- 3C-SiC (F-43m) with Al on 1.56% of the Si sites (7.6×10²⁰ cm⁻³), periodic array of neutral dopants, at the undoped r2SCAN lattice, no spin-orbit coupling: r2SCAN meta-GGA (remark: not checked against measurements) number of free holes per dopant 1
- polar Pca2₁ phase of ZrO2 with 9.38 cat.% Zn and compensating vacancies on 4.69% of O sites, fully relaxed, single Zr29Zn3O61 SQS: r2SCAN+rVV10 (remark: not checked against measurements) lattice constant a 5.243 Å, lattice constant b 5.049 Å, lattice constant c 5.109 Å
- single N-for-O substitution in a low-density model of amorphous InGaZnO4 at 5.53 g/cm³, at an O site originally bonded to Ga at 1.88 Å, Zn at 1.99 Å, Ga at 2.02 Å, In at 2.31 Å: HSE06 (relaxed in HSE06) (remark: a learned potential made the glass; not checked against measurements, and a related check on crystals missed; one site in one model) transition level below conduction band (+1/0) 0.25 eV, transition level below conduction band (0/-1) 1.39 eV, transition level above valence band (+1/-1) 1.74 eV, transition level above valence band (+1/0) 2.31 eV, transition level above valence band (0/-1) 1.16 eV
- a-HfO2 (6.7 F/nm²), C atom (bonded to H and 2 C; one of 3 alike) of intact adsorbed pyridine, adsorbed at a surface density of 0.84 × 10¹⁴ per cm²: HSE06 ΔSCF on r2SCAN+rVV10 geometries (remark: its lab check passed, but had no case like this; one small patch, and a learned potential made the glass; the surface is metastable, as it has a lower form) core-level C 1s binding energy (from the vacuum level of the adsorbate-free surface, calibrated to one measured line) 290.97 eV
- reaction SiH2SiH2* → 2 SiH2* on Mo/Si-terminated tetragonal MoSi2(110): harmonic transition-state theory on rev-vdW-DF2 (remark: this method missed its lab check on barriers) log10 of the forward rate constant in s⁻¹ (200 °C) 8.2, log10 of the forward rate constant in s⁻¹ (300 °C) 9.0, log10 of the forward rate constant in s⁻¹ (400 °C) 9.6, log10 of the backward rate constant in s⁻¹ (300 °C, per site at unit coverages) 6.9
- rs-Ga0.75Sc0.25N with 16.7 cation% Gd, fully relaxed, single Ga28Sc12Gd8N48 SQS: r2SCAN+rVV10 effective coordination number of Ga 4.4, mean bond length of Ga 2.055 Å, effective coordination number of Sc 5.6, mean bond length of Sc 2.220 Å, effective coordination number of Gd 5.7, mean bond length of Gd 2.378 Å
- amorphous TiO2 with 4.1 OH per nm², carrying the product of O-H* + MoCl5 → O-MoCl4* + HCl, H2 adsorbed, 1.46 nm² cell: transition-state theory on HSE06-D3(BJ)//r2SCAN+rVV10 (remark: not checked against measurements; one patch of a glass that a learned potential made) Arrhenius activation energy of molecular desorption (250 °C) 0.02 eV, log10 of the rate constant of molecular desorption in s⁻¹ (150 °C) 12.9, log10 of the rate constant of molecular desorption in s⁻¹ (250 °C) 13.0, log10 of the rate constant of molecular desorption in s⁻¹ (350 °C) 13.0, log10 of the rate constant of molecular desorption in s⁻¹ (450 °C) 13.0
- a-InGaZnO (In:Ga:Zn = 1:1:2), O atom (bonded to 2 In, 1 Ga and 1 Zn; 3.70 Å from the defect) at interstitial H (charge -1; as a hydroxyl; nearest metals Zn at 2.5 Å, In at 2.6 Å, Zn at 2.6 Å, Zn at 2.9 Å and Zn at 3.0 Å): HSE06 on r2SCAN geometries (remark: such values missed their lab check; a learned potential made the glass; it may ionize in a larger cell; metals trap two of the electrons, and in HSE06 such forms are almost never as stable as charge +1; includes a lasting rearrangement of the glass; the sign means little, as η is near 1) quadrupole coupling C_Q of ¹⁷O 3.02 MHz
- Si27C18O45H54 supercell representing low-k OSG (SiCOH) with 2 terminal methyls per 3 Si, one Kr atom, closest guest–host pair Kr···H at 2.76 Å, in one cell's bottleneck centred 1.93 Å from the nearest atom of the glass without the guest: transition-state theory on r2SCAN+rVV10 (remark: not checked against measurements; the glass is a bond-switching model; uncertain by an order of magnitude or more; a real film may be far more permeable) log10 of the permeability in mol/(m s Pa) (that cell's, dilute gas, 25 °C) -14.9, log10 of the permeability in mol/(m s Pa) (that cell's, dilute gas, 200 °C) -14.5, log10 of the permeability in mol/(m s Pa) (that cell's, dilute gas, 400 °C) -14.3
- gaseous SH⁻, singlet, anion of: sulfanyl radical: ωB97X-D3(BJ) Hirshfeld charge on the S atom -0.95 e, Hirshfeld charge on the H atom -0.05 e
- Rh(CH2CHCH2)2(CH2CHCH) adsorbed on Rh(211): r2SCAN+rVV10//rev-vdW-DF2 (remark: the same calculation in rev-vdW-DF2 missed its lab check; the slab's lower magnetic state isn't used) formation energy (against Rh(s), CH4(g) and H2(g)) 6.54 eV
- a free-standing (100) film of 6 cation layers cut from non-polar orthorhombic (Pbcn) Hf0.5Zr0.5O2, indexed on a 4.9 × 5.7 × 5.2 Å cell, Hf and Zr in alternate planes, at +3% biaxial strain, bare: one-shot HSE06 on r2SCAN+rVV10 orbitals and geometries (remark: not checked against measurements; the k-mesh can miss a band edge) ionisation energy (mean of both faces) 8.52 eV, electron affinity (mean of both faces) 2.72 eV, calculated band gap (counting any surface states) 5.8 eV
- cyclo-CH2CH2CH2CHCHCH adsorption structure on Ru(10-15): r2SCAN+rVV10//rev-vdW-DF2 (remark: the same calculation in rev-vdW-DF2 missed its lab check) formation energy (against CH4(g) and H2(g)) 3.76 eV
- the gas-phase dissociative electron attachment e⁻ + WF3Cl3 → WF3Cl2⁻ + Cl: PBE0-D3(BJ)//ωB97X-D3(BJ) (remark: not checked against measurements) thermochemical threshold energy at 0 K -0.19 eV
- silanol-terminated SiO2 (α-cristobalite, (101) face) with 4.9 single ≡Si–OH sites per nm², C atom (in a molecule with no bond to the surface; bonded to 2 H and 2 C; one of 2 alike) of intact adsorbed 3-hexyne, adsorbed at a surface density of 0.61 × 10¹⁴ per cm²: PBEsol ΔSCF on r2SCAN+rVV10 geometries (remark: not checked against measurements) core-level C 1s binding-energy shift (relative to C bonded to 2 H and 2 C in gaseous hexyne) -0.36 eV
- a-InGaZnO (In:Ga:Zn = 2:1:2), O atom (bonded to 3 In; 3.08 Å from the defect) at an O vacancy holding one H (charge -1; as H on metal; the missing O was bonded to 3 In and 1 Ga; nearest metals Ga at 1.6 Å, In at 2.2 Å, In at 2.4 Å, In at 2.5 Å and Ga at 3.4 Å): LAK on r2SCAN geometries (remark: such values missed their lab check; a learned potential made the glass; it may ionize in a larger cell; metals trap two of the electrons, and in HSE06 such forms are almost never as stable as charge +1; includes a lasting rearrangement of the glass) quadrupole coupling C_Q of ¹⁷O 4.77 MHz